DFT results

r2SCAN meta-GGA predicts that Li₂NiF₄ [Imma] has a ΔE_f of -2.8 eV atom⁻¹.

r2SCAN meta-GGA predicts that Na₃YBr₆ [P2₁/c] has a mass per unit volume of 3.57 g/cm3, a formation energy ΔE_cp relative to the most competing phases of 11 meV atom⁻¹ and a cohesive energy of the solid of 3.47 eV atom⁻¹.

r2SCAN meta-GGA predicts that U₂ReOs₂ [Cmcm] has a ΔE_f of -0.1 eV atom⁻¹.

r²SCAN+rVV10 predicts that Na3Fe5O8 [P-4] has a mass per unit volume of 3.96 g/cm3, a formation energy ΔE_cp relative to the most competing phases of 69 meV atom⁻¹ and a cohesive energy of the solid of 4.83 eV atom⁻¹.

HSE06 hybrid DFT predicts that LiAlS₂ [Pmc2₁] has a theoretical minimum direct band gap of 4.43 eV, a mass per unit volume of 2.06 g/cm3 and a formation energy ΔE_cp relative to the most competing phases of 11 meV atom⁻¹.

GGA-PBEsol gives EuSO₄ [Cmcm] a Hubbard-I f-to-conduction-band excitation energy of 3.7 eV.

r2SCAN meta-GGA predicts that Ba2La2Ag3O8 [I4/mmm] (remark: the crystal is unstable) has a decomposition energy per O₂ released of 1.23 eV per molecule.

r²SCAN+rVV10 gives Cs₂KScBr₆ [I4/m] a magnetic moment of 0.0 μB/atom.

r²SCAN+rVV10 predicts that the NbRe₂Sb(100) surface [Fm3̄m] has a specific surface energy of 0.9 J/m^2.

r2SCAN meta-GGA predicts that KCa₂N₆ [I4/mmm] has a ΔE_f of -0.4 eV atom⁻¹.

r2SCAN meta-GGA gives NdPt2Pb [P63/mmc] a ΔE_f of -0.8 eV atom⁻¹.

r2SCAN meta-GGA gives CsRbPd [Pnma] a magnetic moment of 0.0 μB/atom.